First-principles data

DFT-r2SCAN gives the (010) face of monoclinic Ba6PtS5 (C2/m) (13.4-Å-thick slab) a theoretical min. direct gap of 2.227 eV. DFT-r2SCAN gives Br_S (site 3 of 3) in a sheet of N2S3Cl2 (chlorothiodithiazyl chloride) (substituted fraction x = 1/15) a theoretical widest DOS gap near the Fermi level EF of 0.982 eV and a theoretical occupied-unoccupied gap of 0.982 eV. DFT-HSE06 gives a neutral Al-on-Ga antisite (site 3 of 4) in Ga2AlN3 (Pm) (24-atom cell, from the pure elements) (remark: doubtful: it includes the strain energy of another functional's geometry) a defect formation energy of -1.87 eV. PET-OMAD-S (machine-learned potential) predicts that Ag substituting for Pb in β-LiPb (Pm-3m) (1 in 16) has a ΔE_sub of 0.27 eV. MACE-MPA-0 (machine-learned potential) predicts that MgPdGa (I4mm) has a modulus of rigidity (Hill average) of 27.17 GPa, a Young's modulus (Voigt–Reuss–Hill average) of 72.72 GPa, an elastic stiffness coefficient c11 of 93.56 GPa, an elastic stiffness coefficient c12 of 79.54 GPa, an elastic stiffness coefficient c13 of 64.02 GPa and an elastic stiffness coefficient c33 of 81.86 GPa. WC predicts that the (0001) surface of Mg2In7 (P-31m) (14.6 Å film) (remark: doubtful: the k-mesh, or the interpolation on it, may be too coarse) has an electron work function of 4.15 eV. DFT-HSE06 gives the (110) surface of InSn2Te4 (I-42d) (7.4 Å film) an electron work function of 4.87 eV. DFT-PBEsol predicts that orthorhombic Pd2Bi (Cmc21) has a density of states N(E) averaged over approximately EF ± 0.4 eV of 0.361 states/eV per atom. DFT-r2SCAN predicts that Pd_Rh in Heusler Rh2NiSn (substituted fraction x = 1/16) (remark: doubtful: the average over energy may be far from the value at the Fermi level itself, and can even change the other way) has a spin polarization around the Fermi energy of -58.79 %. AM05 gives tetragonal Cs2SnBr4I2 (I4/mmm) (remark: doubtful) a harmonic average of the effective mass of holes over crystal directions of 1.137 m_e. DFT-PBEsol predicts that vanadium at the iron position (8-fold site) in hexagonal Fe5Si3 (P63/mcm) (substituted fraction x = 1/20) has a ΔE_sub of 0.54 eV. DFT-PBEsol gives Zn_Ge in hexagonal Ni2Ge (dinickel germanide) (P63/mmc) (substituted fraction x = 1/12) a density of states N(E) averaged over approximately EF ± 0.4 eV of 0.572 states/eV per atom. HSE03 gives orthorhombic Sr4MgZn3 (Pmm2) a density of states N(E) averaged over approximately EF ± 0.4 eV of 0.809 states/eV per atom. DFT-PBEsol gives YSc2Rh3 (P4/mmm) a density of states N(E) averaged over approximately EF ± 0.4 eV of 0.449 states/eV per atom. r2SCAN+rVV10 gives W_Ta⁰ (site 2 of 2) in orthorhombic Ta2NbWS8 (Pmm2) (24-atom cell, chemical potentials of the pure elements) (remark: doubtful: it includes the strain energy of another functional's geometry) a defect formation energy of 0.88 eV. MGGAC predicts that monoclinic Ru5Rh (C2/m) has a density of states N(E) averaged over approximately EF ± 0.4 eV of 0.867 states/eV per atom.